Calculated properties

According to r2SCAN meta-GGA, La4Ir2Sn3Ge2 in C2/m has an electronic density of states N(E$_F$) with SO coupling of 0.62 per eV per atom.
At the r2SCAN meta-GGA level, Ca$_2$TiPt$_7$P$_3$ in I$\bar{4}$m2 shows an electronic density of states N(E$_F$) with SO coupling of 0.44 per eV per atom and a cohesive energy with SOC of 5.26 eV per atom.
At the r2SCAN meta-GGA level, Ca2Au4InGa3 in P-4m2 shows an electronic density of states N(E$_F$) with SO coupling of 0.40 per eV per atom.
At the r2SCAN meta-GGA level, Ta14Ni in P42/mnm shows an electronic density of states N(E$_F$) with SO coupling of 0.84 per eV per atom and a cohesive energy with SOC of 7.34 eV per atom.
At the r2SCAN meta-GGA level, Ca$_3$UZr$_2$P$_6$ in C2/m shows an electronic density of states N(E$_F$) with SO coupling of 0.30 per eV per atom.
According to r2SCAN meta-GGA, TaRh$_2$Zn in I4/mmm has an electronic density of states N(E$_F$) with SO coupling of 0.29 per eV per atom and a cohesive energy with SOC of 5.53 eV per atom.
At the r2SCAN meta-GGA level, Ti$_2$V$_3$W$_2$ in R$\bar{3}$m shows an electronic density of states N(E$_F$) with SO coupling of 0.93 per eV per atom and a cohesive energy with SOC of 5.49 eV per atom.
According to r2SCAN+rVV10, Bi$_3$MnSe$_6$ in P2$_1$/m has an electronic density of states N(E$_F$) with SO coupling of 0.34 per eV per atom.
At the r2SCAN+rVV10 level, La$_6$BiAs$_5$ in C2/m shows an electronic density of states N(E$_F$) with SO coupling of 0.07 per eV per atom.
According to r2SCAN meta-GGA, PtCuAu$_2$ in R3m has an electronic density of states N(E$_F$) with SO coupling of 0.37 per eV per atom.
According to r2SCAN meta-GGA, Pd$_5$Au$_6$Sn in Immm has an electronic density of states N(E$_F$) with SO coupling of 0.37 per eV per atom.
At the r2SCAN meta-GGA level, YNiPtGa in P6$_3$mc shows an electronic density of states N(E$_F$) with SO coupling of 0.57 per eV per atom.
According to r2SCAN meta-GGA, Mg$_3$OsO$_6$ in R$\bar{3}$ has an electronic density of states N(E$_F$) with SO coupling of 0.30 per eV per atom and a cohesive energy with SOC of 5.21 eV per atom.
According to r2SCAN meta-GGA, Ca$_2$Rh$_3$Bi$_4$ in Fmmm has an electronic density of states N(E$_F$) with SO coupling of 0.43 per eV per atom.
At the r2SCAN+rVV10 level, BaSn$_2$Bi$_3$ in Pmmn shows an electronic density of states N(E$_F$) with SO coupling of 0.39 per eV per atom.
According to r2SCAN meta-GGA, Zr6PtGe2 in P-62m has an electronic density of states N(E$_F$) with SO coupling of 0.87 per eV per atom.